Simulation summary

monoclinic MgTi4S8 (space group C2/m) was studied in DFT-r2SCAN, where its E_form equals -1.58 eV/atom.
trigonal ordered Cs0.5K0.5CdP (space group P-3m1) was studied in r2SCAN+rVV10, where its E_form equals -0.47 eV/atom.
Within DFT-r2SCAN, CsCuCdF6 (space group Imma) is found to have an E_form of -2.31 eV/atom.
trigonal CaLaPd2As2 (space group P-3m1) was studied in DFT-r2SCAN, where its E_form equals -1.25 eV/atom.
Within DFT-r2SCAN, orthorhombic Fe3Co (space group Immm) is found to have an E_form of -0.13 eV/atom.
tetragonal SrGa2O4 (strontium gallate) (space group I-42d) was studied in DFT-r2SCAN, where its E_form equals -2.36 eV/atom.
Within DFT-r2SCAN, cubic Ra2InZrO6 (space group Fm-3m) is found to have an E_form of -2.74 eV/atom.
Within DFT-r2SCAN, Ca5Bi6O8Br12 (space group Immm) is found to have an E_form of -1.84 eV/atom.